Computed values

GaPd7As2 (100) (space group I4/mmm), 7.9 Å slab
functional: HSE06
calculated band gap: 0.0 eV

Ga2Au6Sr (space group C2/m), neutral missing Au atom (9-fold site), 36-atom supercell
functional: HSE06
density of states within about 0.4 eV of the Fermi level: 0.290 states/eV per atom

Hf2Ta3V2C7 (space group R3m)
functional: optB88-vdW
density of states within about 0.4 eV of the Fermi level: 0.368 states/eV per atom

Fr2NiH2F2 (space group Fmmm)
functional: HSE06
remark: doubtful
hole mass (harmonic mean over directions): 8.983 m_e

YBiO4 (space group C2/c), (010) surface, 5.5 Å film
functional: vdW-DF3-opt2
remark: doubtful: it includes the strain energy of another functional's geometry
surface energy: 1.4 J/m²

MnCsO6At (space group P312), neutral Li in an interstitial position, 27-atom supercell
functional: HSE06
remark: doubtful
calculated widest gap near the Fermi level: 1.264 eV

B6P2AsSb3 (space group P3m1), neutral missing Sb atom (site 1 of 3), 48-atom supercell
functional: PBEsol
remark: doubtful: the moment doesn't fit the electron count, so bands are partly filled on this k-mesh
net spin moment of the cell: 0.625 μB
largest spin moment on one atom: 0.213 μB

MgSn4Te5 (space group C2/m), neutral Te vacancy (site 2 of 3), 30-atom cell
functional: B3PW91
calculated widest gap near the Fermi level: 0.780 eV
calculated gap between filled and empty levels: 0.780 eV

PbO2 (space group Pnma), Ga substituting for Pb, 1 in 8
functional: PBEsol
density of states within about 0.4 eV of the Fermi level: 0.698 states/eV per atom

SrSc2TiO6 (space group Pmn21), neutral O vacancy (site 1 of 4), 40-atom cell
functional: PBEsol
calculated widest gap near the Fermi level: 2.585 eV
calculated gap between filled and empty levels: 0.497 eV

MnBaAs2O8 (space group C2/m)
functional: MGGAC
remark: not the ground state
net moment: 0.2 μB per atom

Cu2SrO3 (space group Cmmm), substitutional Hf impurity at the Cu site, site fraction 1/12
functional: r²SCAN
lattice constant a: 3.988 Å
lattice constant b: 11.49 Å
lattice constant c: 3.521 Å
mean distance from the doped site to its 4 nearest neighbours: 2.022 Å
change in volume per atom: 1.493 %

Bi2SrLi4 (space group R-3m)
functional: HSE06
calculated smallest direct gap: 1.398 eV

AlZn8Pt6 (space group R-3), neutral C in an interstitial position, 30-site supercell, all Δμ = 0 relative to the elemental phases
functional: r²SCAN
defect formation energy: 2.8 eV

La2RhSe (space group R-3m), (11-20) surface, 6.2 Å film
functional: r²SCAN
work function: 3.0 eV

GaY4TeSe2 (space group P2/m), neutral Ga-on-Se antisite (site 2 of 2), 32-atom supercell
functional: r2SCAN-L
density of states within about 0.4 eV of the Fermi level: 0.374 states/eV per atom

KRb2At3 (space group P-3m1), neutral missing K atom, 24-atom supercell
functional: r2SCAN+D3(BJ)
net spin moment of the cell: 1 μB
largest spin moment on one atom: 0.132 μB

InAgBaP2 (110) (space group C2/m), 8.1 Å slab
functional: HSE12
electron affinity: 2.2 eV

Fe5Co3PdNi (space group P4mm), (110) surface, 7.6 Å film
functional: r²SCAN
work function: 4.8 eV

Ni4Al (space group I4/m), (001) surface, 5.3 Å film
functional: PBEsol
work function: 4.9 eV

Cu2DySi2 (space group I4/mmm)
functional: HSE06
calculated band gap: 0.0 eV

V4W3 (space group I4/mmm), neutral V-on-W antisite (8-fold site), 35-atom cell, V-rich
functional: PBEsol
defect formation energy: 0.0 eV

Ti3S4Se2 (space group P3m1), substitutional Te impurity at the Se site (site 2 of 2), site fraction 1/8
functional: LDA
density of states within about 0.4 eV of the Fermi level: 0.310 states/eV per atom

CaKRbH4 (100) (space group I4mm), 11.0 Å slab
functional: HSE06
calculated smallest direct gap: 4.013 eV